DFT results

Calculations on a N-for-O substitution in BaSi(PO4)2 (C2/m) (on the 8j site with fractional coordinates 0.02, 0.25, 0.33) with r2SCAN with HSE06 band edges (remark: further charges may be stable) yield a number of unpaired spins in charge state 0 of 1 and a number of unpaired spins in charge state -1 of 0.00.
With r2SCAN meta-GGA, we obtain for the (0001) face of molybdenum selenide (Mo9Se11) (P63/m) (Se termination above 3 Mo, 3 Se and Mo3Se3) a γ_surf of 0.6 J/m2.
Calculations on Cu on Zr's site in Cu4Zr7S16 (R3m) (site 9b at 0.17 0.83 0.89) with r2SCAN with HSE06 band edges (remark: further charges may be stable) yield a (-1/-2) defect level above the top of the valence band of 0.84 eV and a (-1/-2) defect level below the bottom of the conduction band of 0.25 eV.
With r2SCAN with HSE06 band edges, we obtain for a Mg-for-Ga substitution in Ga5P3Se3 (Pmm2) (2g position, fractional coordinates 0, 0.34, 0.01, growth environment where the defect forms most readily) (remark: further charges may be stable) a formation energy (charge +1, Fermi level at VBM) of 0.99 eV, a formation energy (charge 0, Fermi level at VBM) of 0.83 eV and a formation energy (charge -1, Fermi level at VBM) of 1.38 eV.